{"formula": "SiSn", "sg": "I-4", "case": "Pb substituting for Si (next to 4 Si), 1 in 15", "xc": "HSE06", "remark": "doubtful: it includes the strain energy of another functional's geometry", "substitution energy E_sub [eV]": 0.78}
{"formula": "Fr4Mg2SeS3", "sg": "Cm", "xc": "r2SCAN", "volume [Å³ per atom]": 36.2}
{"formula": "In3Mg2S8Ti", "sg": "R-3m", "case": "neutral Ti-on-Mg antisite defect (Ti_Mg), 28-atom cell, μi = μi(pure element)", "xc": "PBEsol", "E_f [eV]": 0.81}
{"formula": "Mg3SSe2", "sg": "Immm", "case": "(1 0 0) facet, film thickness 5.7 Å", "xc": "HSE06", "theoretical minimum direct energy gap [eV]": 1.217}
{"formula": "In2S3 (diindium trisulfide)", "sg": "Fddd", "case": "(0 1 0) facet, film thickness 10.7 Å", "xc": "r²SCAN+D3(BJ)-ATM", "E_vac − E_CBM [eV]": 4.80}
{"formula": "AlCuSSe", "sg": "I2_12_12_1", "case": "Ge substituting for Al (Ge_Al), sublattice concentration 1/8", "xc": "HSE06", "remark": "doubtful", "theoretical largest energy gap near the Fermi level [eV]": 0.978}
{"formula": "In2PbTe4Th", "sg": "P2/m", "case": "I substituting for Te (I_Te) (next to 3 In, 2 Pb and 1 Th), sublattice concentration 1/16", "xc": "TM", "remark": "doubtful", "net spin magnetisation per cell [μ_B]": 0.167, "highest spin magnetic moment among all atomic sites [μ_B]": 0.029}
{"formula": "ordered Ge0.4Si0.6", "sg": "C2/c", "xc": "r2SCAN", "theoretical energy band gap [eV]": 0.75}
{"formula": "Ag9Cu", "sg": "P4/mmm", "xc": "HSEsol", "electronic DOS in a window of about ±0.2 eV centered on the Fermi energy [states/eV per atom]": 0.237}
{"formula": "trigonal silver fulminate (AgNCO)", "sg": "R-3", "case": "Ge substituting for C, 1 in 6", "xc": "PBEsol", "theoretical largest energy gap near the Fermi level [eV]": 1.714, "theoretical HOMO-LUMO energy gap ΔEHL [eV]": 1.714}
{"formula": "C3Ta4V2", "sg": "P3m1", "case": "neutral vacant vanadium site (Va_V) (site 1 of 2), 36-atom cell, μi = μi(pure element)", "xc": "r2SCAN", "E_f [eV]": 4.81}
{"formula": "GeSi2Ti3Zr3", "sg": "P31m", "xc": "r2SCAN", "electronic DOS in a window of about ±0.4 eV centered on the Fermi energy [states/eV per atom]": 0.678}
{"formula": "CdS2SeTe3Zn5", "sg": "Cm", "xc": "r2SCAN", "volume [Å³ per atom]": 25.4}
{"formula": "MgZrO3 (magnesium zirconium trioxide)", "sg": "R-3", "xc": "rigid-ion Morse (force field)", "volume [Å³ per atom]": 12.0}
{"formula": "IrKS2", "sg": "R-3m", "xc": "PBEsol", "elastic Debye temperature θD [K]": 323.2}
{"formula": "Zn3SSeTe", "sg": "Pm", "case": "neutral Se vacancy (site 1 of 2), 24-atom cell, from the pure elements", "xc": "SevenNet-0 (machine-learned potential)", "E_f [eV]": 3.06}
{"formula": "AuBa6PdPt2", "sg": "R3", "case": "neutral Pd self-interstitial (Pd_i), 30-atom cell, μi = μi(pure element)", "xc": "mBEEF", "remark": "doubtful: it includes the strain energy of another functional's geometry", "E_f [eV]": -0.83}
{"formula": "O4VW", "sg": "P-42_1m", "case": "(1 0 0) facet, film thickness 9.4 Å", "xc": "MACE-MPA-0 (machine-learned potential)", "specific surface energy [J/m²]": 1.20}
{"formula": "Hf5RhSb2", "sg": "I4/mcm", "case": "(1 0 1) facet, film thickness 12.2 Å", "xc": "r2SCAN", "WF [eV]": 3.75}
{"formula": "Ti3Al (trititanium aluminide)", "sg": "Pmmn", "case": "(0 0 1) facet, film thickness 10.1 Å", "xc": "LDA", "WF [eV]": 3.72}
{"formula": "Sn2SrTe3", "sg": "P-3m1", "case": "(11-20) facet, film thickness 11.3 Å", "xc": "revTPSS", "remark": "doubtful: it includes the strain energy of another functional's geometry", "specific surface energy [J/m²]": 0.43}
{"formula": "BCuSe2", "sg": "C2/m", "case": "P substituting for Se (P_Se) (3-fold site), sublattice concentration 1/16", "xc": "r2SCAN", "lattice constant a [angstrom]": 10.22, "unit cell dimension b [angstrom]": 7.121, "lattice parameter c [angstrom]": 4.038, "mean distance between the dopant and the closest atom [angstrom]": 1.939, "lattice volume change on a per-atom basis [%]": -1.697}
{"formula": "Ti2PdCu2Zn2", "sg": "R-3m", "xc": "r2SCAN", "volume [Å³ per atom]": 13.9}
{"formula": "HgS2Sn", "sg": "R-3m", "case": "(11-20) facet, film thickness 3.6 Å", "xc": "PBEsol", "IP [eV]": 5.14}